Calculated properties

At the ωB97M-V//r²SCAN+rVV10 with a CCSD(T) cluster correction level, the ligand transfer O* + BBr3 → O-BBr2* + Br*, which hands Br to a top Si atom (originally bonded to 4 O) on amorphous SiO2 presenting 1.4 free OH per nm² (1.45 nm² cell) (remark: not checked against measurements; one patch of a glass that a learned potential made; the site is in a strained three-membered ring; the surface is metastable, as it has a lower form) shows an adsorption energy before reaction (negative if bound) of -0.56 eV and a reaction energy (from the separated reactants to the product) of -1.93 eV.
At the HSE06-D3(BJ)//r²SCAN+rVV10 level, the etch step (*Si)2SiBr2 + HBr(g) → (*Si)SiBr3 + *SiH (HBr breaking the Si-Si back bond; once the site has reacted with 1 Br2) on Br-terminated Si(100)-(2×1), one Br per dimer atom (1.18 nm² cell) (remark: not checked against measurements; includes the strain of a crowded layer; one ligand starts as a bridge to another atom) shows an adsorption energy before reaction (negative if bound) of -0.24 eV.